## wurtzite CdS, under +0.75% of biaxial strain in the (0001) plane
r2SCANh results
computed largest Eg near the Fermi energy: 2.184 eV
computed ε(lowest unoccupied) − ε(highest occupied): 2.184 eV
measured: unstrained CdS (wurtzite, P63mc): band gap = 2.42 eV (at Γ)

## hydrophilite (CaCl2)
PW91 results
computed largest Eg near the Fermi energy: 5.391 eV
computed ε(lowest unoccupied) − ε(highest occupied): 5.391 eV
measured: band gap = 10.5 eV (single crystal, XPS and quantum yield)

## In4SiGe3O14 in R-3m, Sn substituting for Ge, 1 in 6
GGA-PBE results
computed largest Eg near the Fermi energy: 1.047 eV
computed ε(lowest unoccupied) − ε(highest occupied): 1.047 eV

## Sn2SeTe in R-3m, rhombohedral, V_Sn⁰ center, 28-atom cell
GGA-PBE results
computed largest Eg near the Fermi energy: 0.202 eV
computed ε(lowest unoccupied) − ε(highest occupied): 0.000 eV

## MgCd4Se3Te2 in Cm, monoclinic, V_Se⁰ center (next to 4 Cd), 30-atom cell
GGA-PBEsol results
computed largest Eg near the Fermi energy: 1.228 eV
computed ε(lowest unoccupied) − ε(highest occupied): 1.228 eV

## CrOCl, V_Cl⁰ center in a sheet, 24-atom cell
LDA results
computed largest Eg near the Fermi energy: 0.510 eV
computed ε(lowest unoccupied) − ε(highest occupied): 0.510 eV

## Al4PAs3 in Pmm2, orthorhombic, As_Al⁰ center (next to 4 As), 32-atom cell
LDA results
computed largest Eg near the Fermi energy: 0.424 eV
computed ε(lowest unoccupied) − ε(highest occupied): 0.298 eV

## SrMg2CS in P3m1, trigonal
LDA results
computed largest Eg near the Fermi energy: 0.971 eV
computed ε(lowest unoccupied) − ε(highest occupied): 0.971 eV